DFT results

DFT-HSE06 predicts that a Zn-for-Pd substitution (site 1 of 2) in D022 TaPd3 (1 in 27) has an average DOS within approximately ±0.4 eV of the Fermi level of 0.276 states/eV per atom.

DFT-r2SCAN predicts that tetragonal Sr4RhAu (P4/mmm) has an average DOS within approximately ±0.4 eV of the Fermi level of 0.392 states/eV per atom.

DFT-r2SCAN predicts that the neutral Ta vacancy in hexagonal TaRuGe (P-6m2) (36-atom cell) has an average DOS within approximately ±0.4 eV of the Fermi level of 0.560 states/eV per atom.

DFT-r2SCAN predicts that a neutral Sr interstitial in Sr4YSe5 (I4/m) (30-atom cell) has an average DOS within approximately ±0.4 eV of the Fermi level of 0.327 states/eV per atom.

BEEF-vdW predicts that neutral antisite Hf on the Ba sublattice in monoclinic Ba2LaHfO6 (C2/m) (30-atom cell) has an average DOS within approximately ±0.4 eV of the Fermi level of 0.663 states/eV per atom.

DFT-HSE06 predicts that the neutral Zn vacancy (7-fold site) in orthorhombic Sr4MgZn3 (Pmm2) (32-atom cell) has an average DOS within approximately ±0.4 eV of the Fermi level of 0.748 states/eV per atom.

HSE12 gives Hf6TiN7 (I4/mmm) an average DOS within approximately ±0.4 eV of the Fermi level of 0.265 states/eV per atom.

MS0 gives a Nb-for-Mo substitution in D019 MoIr3 (16.7% Nb) an average DOS within approximately ±0.4 eV of the Fermi level of 0.518 states/eV per atom.

r2SCAN+SOC gives a Sb-for-Nb substitution (site 3 of 4) in tetragonal Ta3Nb4CN6 (I4mm) (12.5% Sb) an average DOS within approximately ±0.4 eV of the Fermi level of 0.403 states/eV per atom.

DFT-HSE06 gives trigonal Nb10Si7 (P-31m) an average DOS within approximately ±0.4 eV of the Fermi level of 0.389 states/eV per atom.

DFT-r2SCAN gives neutral antisite Fe on the Ge sublattice (site 2 of 3) in cubic Fe11Ge5 (Pm-3m) (32-atom cell) an average DOS within approximately ±0.4 eV of the Fermi level of 0.804 states/eV per atom, a spin polarisation near the Fermi level of -52.63 %, a net spin magnetisation per cell of 55.79 Bohr magnetons and a largest local spin magnetic moment μ_spin of 3.040 Bohr magnetons.

BEEF-vdW predicts that the neutral Se self-interstitial in trigonal Pt3TeS2Se3 (P3m1) (36-atom cell) has an average DOS within approximately ±0.4 eV of the Fermi level of 0.263 states/eV per atom.

DFT-r2SCAN predicts that Ta substituting for Cu in B2 PdCu (Pm-3m) (1 in 16) has an average DOS within approximately ±0.4 eV of the Fermi level of 0.384 states/eV per atom.

DFT-r2SCAN gives an Ag-for-In substitution in tetragonal InSn3 (I4/mmm) (1 in 9) an average DOS within approximately ±0.4 eV of the Fermi level of 0.492 states/eV per atom.

r2SCAN+SOC predicts that a neutral Ta-on-Nb antisite in TaNb4Si3 (C2/c) (32-atom cell) has an average DOS within approximately ±0.4 eV of the Fermi level of 0.504 states/eV per atom.

DFT-HSE06 predicts that a neutral In-on-Ru antisite (next to 4 In, 6 Ru and 4 Zr) in Zr2Ru3In (P4/mmm) (24-atom cell) has an average DOS within approximately ±0.4 eV of the Fermi level of 0.214 states/eV per atom.

HSE12 gives a Ta-for-Ir substitution in hexagonal IrAl3 (P6_3/mmc) (5.56% Ta) an average DOS within approximately ±0.4 eV of the Fermi level of 0.102 states/eV per atom.

DFT-HSE06 gives a neutral In interstitial in Au3In4Sb2 (P3m1) (36-atom cell) an average DOS within approximately ±0.4 eV of the Fermi level of 0.279 states/eV per atom.

DFT-r2SCAN gives a Ga-for-Ni substitution in cubic Ti2Ni (Fd-3m) (1 in 8) an average DOS within approximately ±0.4 eV of the Fermi level of 1.187 states/eV per atom.

vdW-DF-C09 gives C substituting for N (next to 6 Ta) in Ta2MoN3 (P-6m2) (1 in 12) an average DOS within approximately ±0.4 eV of the Fermi level of 0.285 states/eV per atom.

SOGGA gives Sb substituting for Mo (site 1 of 2) in Mo2VSnS8 (P3m1) (1 in 6) an average DOS within approximately ±0.4 eV of the Fermi level of 0.303 states/eV per atom, a spin polarisation near the Fermi level of -15.62 %, a net spin magnetisation per cell of 2.253 Bohr magnetons and a largest local spin magnetic moment μ_spin of 0.747 Bohr magnetons.

DFT-PBEsol gives Zr substituting for Nb (15-fold site) in Nb5AlSn2 (C2/c) (1 in 20) (remark: doubtful: the cells may differ in a second way, such as a distortion that only some of them made, so their differences needn't come from the stated change) an average DOS within approximately ±0.4 eV of the Fermi level of 0.648 states/eV per atom.

DFT (LDA) predicts that triclinic Pd4Au7 (P-1) has an average DOS within approximately ±0.4 eV of the Fermi level of 0.510 states/eV per atom.

DFT-r2SCAN gives Re substituting for Ir in NbIr (P4/mmm) (1 in 16) an average DOS within approximately ±0.4 eV of the Fermi level of 0.824 states/eV per atom.

DFT-r2SCAN gives cubic VMnFeCo (F-43m) (remark: doubtful) an average DOS within approximately ±0.4 eV of the Fermi level of 0.359 states/eV per atom, a spin polarisation near the Fermi level of 42.91 % and a largest local spin magnetic moment μ_spin of 3.139 Bohr magnetons.

HSE12s predicts that monoclinic NbMo3S8 (Cm) has an average DOS within approximately ±0.4 eV of the Fermi level of 0.217 states/eV per atom.

DFT-PBEsol predicts that As substituting for S (next to 3 Cr and 1 In) in CuInCr4S8 (F-43m) (1 in 16) (remark: doubtful: the moment doesn't fit the electron count, so bands are partly filled on this k-mesh) has an average DOS within approximately ±0.4 eV of the Fermi level of 0.247 states/eV per atom, a spin polarisation near the Fermi level of 66.66 %, a net spin magnetisation per cell of 22.74 Bohr magnetons and a largest local spin magnetic moment μ_spin of 2.756 Bohr magnetons.

DFT-PBEsol predicts that a Bi-for-Mo substitution in Mo2GaC MAX phase (1 in 16) has an average DOS within approximately ±0.4 eV of the Fermi level of 0.595 states/eV per atom.

AM05 gives Ge4SiC (I-4m2) an average DOS within approximately ±0.4 eV of the Fermi level of 0.104 states/eV per atom.

MS0 predicts that tetragonal Mg2Sc3Cu (P4/mmm) has an average DOS within approximately ±0.4 eV of the Fermi level of 0.796 states/eV per atom.

DFT-PBEsol gives a neutral Cu-on-Ru antisite (site 1 of 3) in Ti4TaRu3Cu2 (Cm) (30-atom cell) an average DOS within approximately ±0.4 eV of the Fermi level of 0.715 states/eV per atom.

DFT-PBEsol gives the neutral Sr vacancy in tetragonal Sr2Au4GaAl3 (P-4m2) (30-atom cell) an average DOS within approximately ±0.4 eV of the Fermi level of 0.477 states/eV per atom.